Task: estimate the hybrid DFT (HSE06) result for PdPtF8 [Imm2] (remark: doubtful: the cell and its end members may not have kept one structure).
Answer: energy of mixing from PdF4 and PtF4 in the I41md structure -3.079 meV/atom